reaction Ru(cymene)(chd)* → Ru(chd)* + cymene* on Ru(0001) precovered with 3.8 NH per nm², 1.59 nm² cell, chd: 1,3-cyclohexadiene, cymene: p-cymene; optB88-vdW//rev-vdW-DF2 (remark: the same calculation in rev-vdW-DF2 missed its lab check on clean surfaces' barriers; the clean surface's value is doubtful; DFT didn't follow the whole path; the saddle is mainly another motion than the bond's breaking; it binds differently on the clean surface); ΔΔE_TS (covered − clean, each vs. gas phase): 0.69 eV